Simulation summary

Compound, Symmetry, Method, Result
Zr3Rh2Ga4, "P-6, #174", r2SCAN, orbital-resolved DOS at E_F for Zr 4d (eV⁻¹ per Zr atom) 0.66; orbital-resolved DOS at E_F for Rh 4d (eV⁻¹ per Rh atom) 0.25; orbital-resolved DOS at E_F for Ga 4s (eV⁻¹ per Ga atom) 0.018; orbital-resolved DOS at E_F for Ga 4p (eV⁻¹ per Ga atom) 0.23
Ba2Zn2Bi3, "Cmcm, #63", r²SCAN+rVV10, orbital-resolved DOS at E_F for Ba 5d (eV⁻¹ per Ba atom) 0.18; orbital-resolved DOS at E_F for Zn 3d (eV⁻¹ per Zn atom) 0.004; orbital-resolved DOS at E_F for Bi 6s (eV⁻¹ per Bi atom) 0.019; orbital-resolved DOS at E_F for Bi 6p (eV⁻¹ per Bi atom) 0.28
PtSc6O12, "R-3, #148", r2SCAN, orbital-resolved DOS at E_F for Pt 5d (eV⁻¹ per Pt atom) 1.01; orbital-resolved DOS at E_F for Sc 3d (eV⁻¹ per Sc atom) 0.024; orbital-resolved DOS at E_F for O 2p (eV⁻¹ per O atom) 0.18
Y2CuGa, "P4/mmm, #123", r2SCAN, orbital-resolved DOS at E_F for Y 4d (eV⁻¹ per Y atom) 0.95; orbital-resolved DOS at E_F for Cu 3d (eV⁻¹ per Cu atom) 0.14; orbital-resolved DOS at E_F for Ga 4s (eV⁻¹ per Ga atom) 0.019; orbital-resolved DOS at E_F for Ga 4p (eV⁻¹ per Ga atom) 0.41
Hf4Ti2In3N3, "C2/c, #15", r2SCAN, orbital-resolved DOS at E_F for Hf 5d (eV⁻¹ per Hf atom) 0.51; orbital-resolved DOS at E_F for Ti 3d (eV⁻¹ per Ti atom) 1.03; orbital-resolved DOS at E_F for In 5s (eV⁻¹ per In atom) 0.012; orbital-resolved DOS at E_F for In 5p (eV⁻¹ per In atom) 0.16; orbital-resolved DOS at E_F for N 2p (eV⁻¹ per N atom) 0.049
Ho2RuB6, "Pbam, #55", r2SCAN, orbital-resolved DOS at E_F for Ho 5d (eV⁻¹ per Ho atom) 0.19; orbital-resolved DOS at E_F for Ru 4d (eV⁻¹ per Ru atom) 0.15; orbital-resolved DOS at E_F for B 2p (eV⁻¹ per B atom) 0.033
MgPd3Au2, "Cmmm, #65", r2SCAN, orbital-resolved DOS at E_F for Pd 4d (eV⁻¹ per Pd atom) 0.34; orbital-resolved DOS at E_F for Au 5d (eV⁻¹ per Au atom) 0.098
Ca2Y3S6, C2/m, r2SCAN, orbital-resolved DOS at E_F for Ca 3d (eV⁻¹ per Ca atom) 0.24; orbital-resolved DOS at E_F for Y 4d (eV⁻¹ per Y atom) 0.57; orbital-resolved DOS at E_F for S 3p (eV⁻¹ per S atom) 0.039